According to GAM, an O atom occupying a N lattice site (O(N)) (site 5 of 5) in In4Al2N5P in No. 156 (1 in 15) (remark: doubtful) has a substitution energy E_sub of -2.36 eV.
According to DFT-PBEsol, Ge substituting for Zn in Cu2ZnSnS4 in I-42m (1 in 4) has a substitution energy E_sub of 2.01 eV.
At the DFT (LDA) level, an As atom occupying a P lattice site (As(P)) in ordered GaP0.5Sb0.5 in No. 122 (1 in 10) (remark: doubtful: it includes the strain energy of another functional's geometry) shows a substitution energy E_sub of 0.15 eV.
At the r2SCAN+D3(BJ) level, a Sb atom occupying a Te lattice site (Sb(Te)) (next to 3 Ga) in a sheet of In2Ga4Te3S3 (1 in 9) (remark: doubtful) shows a substitution energy E_sub of 1.46 eV.
According to DFT (r2SCAN), a Ge atom occupying a Bi lattice site (Ge(Bi)) in Ba3BiO in No. 221 (1 in 8) (remark: doubtful) has a substitution energy E_sub of 0.90 eV.
At the DFT (r2SCAN) level, Bi substituting for Te in HgZnTe2 in I-42d (1 in 16) shows a substitution energy E_sub of 1.58 eV.
According to DFT-PBEsol, a Bi atom occupying a Te lattice site (Bi(Te)) (site 1 of 2) in ordered HgS0.4Te0.6 in No. 22 (1 in 9) has a substitution energy E_sub of 1.11 eV.
According to DFT-PBEsol, a Zn atom occupying an In lattice site (Zn(In)) in chalcopyrite AgInS2 in No. 122 (1 in 8) has a substitution energy E_sub of 0.50 eV.
According to hybrid DFT (HSE06), a Si atom occupying a Zn lattice site (Si(Zn)) in monoclinic ZnWO4 (1 in 4) has a substitution energy E_sub of 0.40 eV.
At the rMS-RPBEl level, S substituting for F (3-fold site) in Na2ThF6 in P321 (1 in 18) (remark: doubtful: it includes the strain energy of another functional's geometry) shows a substitution energy E_sub of 5.42 eV.
According to SevenNet-l3i5 (machine-learned potential), a Cd atom occupying a Mn lattice site (Cd(Mn)) in Sr3MnN3 in No. 63 (1 in 4) has a substitution energy E_sub of 1.93 eV.
At the MACE-MPA-0 (machine-learned potential) level, a Rb atom occupying a Ba lattice site (Rb(Ba)) in BaPtAuAs2 in No. 67 (1 in 6) shows a substitution energy E_sub of 2.11 eV.
According to vdW-DF-C09, Pb substituting for Cd in CdO in Fm-3m (1 in 16) (remark: doubtful: it includes the strain energy of another functional's geometry) has a substitution energy E_sub of 0.51 eV.
According to vdW-DF2, Bi substituting for Te (site 4 of 4) in Ge7S2SeTe4 in Cm (1 in 12) (remark: doubtful: it includes the strain energy of another functional's geometry) has a substitution energy E_sub of 1.83 eV.
At the PET-OMat-S (machine-learned potential) level, Ga substituting for Al (site 6 of 9) in Pt4Cu2Al9 in P3m1 (1 in 27) shows a substitution energy E_sub of 0.43 eV.
According to DFT-PBEsol, a Na atom occupying an Ir lattice site (Na(Ir)) in NbIr3 in No. 221 (1 in 24) has a substitution energy E_sub of 3.74 eV.
At the DFT-PBEsol level, a Zr atom occupying a Ti lattice site (Zr(Ti)) in ordered Hf0.75Ti0.25C in No. 12 (1 in 6) shows a substitution energy E_sub of -0.07 eV.
According to DFT-PBEsol, a Mn atom occupying a Co lattice site (Mn(Co)) in SrVCoP2 in No. 119 (1 in 5) has a substitution energy E_sub of 0.23 eV.
According to SevenNet-0+D3(BJ) (machine-learned potential), a Be atom occupying a Cu lattice site (Be(Cu)) in wurtz-stannite MgCu2SiSe4 (1 in 8) has a substitution energy E_sub of -0.71 eV.
At the PET-OMat-S (machine-learned potential) level, P substituting for Se in NaYSSe in R3m (1 in 7) shows a substitution energy E_sub of 2.51 eV.
According to PET-MAD-S 1.6 (machine-learned potential), a Sb atom occupying a Te lattice site (Sb(Te)) (site 1 of 4) in PtSTe in No. 6 (1 in 8) (remark: doubtful: it includes the strain energy of another functional's geometry) has a substitution energy E_sub of -0.02 eV.
According to DFT (r2SCAN), a W atom occupying a Ga lattice site (W(Ga)) in MAX-phase Ti2GaN (1 in 8) has a substitution energy E_sub of 2.05 eV.
At the MS-PBEl level, As substituting for Te (site 5 of 7) in MgCd5HgTe7 in P1 (1 in 14) (remark: doubtful: it includes the strain energy of another functional's geometry) shows a substitution energy E_sub of 1.55 eV.
According to MACE-MPA-0 (machine-learned potential), Bi substituting for Te (next to 1 Cd and 3 Hg) in Cd3HgS2Te2 in R3m (1 in 8) has a substitution energy E_sub of 1.11 eV.
According to hybrid DFT (HSE06), a Cl atom occupying an O lattice site (Cl(O)) (next to 2 Ir and 1 Ru) in RuIrO4 in No. 65 (1 in 16) has a substitution energy E_sub of 2.74 eV.
At the DFT-PBEsol level, Sr substituting for La (14-fold site) in La5AgPb3 in P63/mcm (1 in 20) shows a substitution energy E_sub of 0.13 eV.
At the rVV10 level, N substituting for S (site 8 of 8) in Hf2ZrTiS8 in P1 (1 in 16) (remark: doubtful: it relaxed to a cell whose proportions differ from the given one's by over 8%) shows a substitution energy E_sub of 1.56 eV.
At the hybrid DFT (HSE06) level, Nb substituting for Si in Cu2ZnSiSe4 in Pmn21 (1 in 4) shows a substitution energy E_sub of 0.10 eV.
At the DFT-PBEsol level, a La atom occupying an Y lattice site (La(Y)) in YAuO in No. 129 (1 in 8) shows a substitution energy E_sub of 0.33 eV.
At the DFT (r2SCAN) level, a Zn atom occupying a Ni lattice site (Zn(Ni)) (10-fold site) in VNi5In in No. 123 (1 in 20) shows a substitution energy E_sub of 0.43 eV.
According to DFT (r2SCAN), a Sb atom occupying a Ge lattice site (Sb(Ge)) (next to 4 Ge) in GeSi2 in No. 164 (1 in 16) (remark: doubtful) has a substitution energy E_sub of 1.05 eV.
According to MACE-MPA-0+D3(BJ) (machine-learned potential), a Cu atom occupying a Cd lattice site (Cu(Cd)) in ordered Mg0.25Cd0.25Zn0.5O in No. 82 (1 in 5) has a substitution energy E_sub of 1.49 eV.